## Fe3RhAl4 [I4/mmm]
DFT (r2SCAN) results
largest atomic moment: 2.37 μB
magnetisation: 0.34 T
size of the spin polarisation at Fermi level: 18 %
lead of parallel spins over the best other order: -114 meV per magnetic atom

## Ga3CrTe6 [P2_1/m]
r²SCAN+rVV10 results
remark: the magnetic order is undecided
largest atomic moment: 3.19 μB
lead of parallel spins over the best other order: 0.0 meV per magnetic atom

## Mg5CrAs4 [R3m]
r²SCAN+rVV10 results
largest atomic moment: 3.72 μB
magnetisation: 0.08 T
size of the spin polarisation at Fermi level: 22 %
lead of parallel spins over the best other order: -88 meV per magnetic atom

## GeRu2O7 [Pnma]
r²SCAN+rVV10 results
largest atomic moment: 1.10 μB
magnetisation: 0.00 T
lead of parallel spins over the best other order: -213 meV per magnetic atom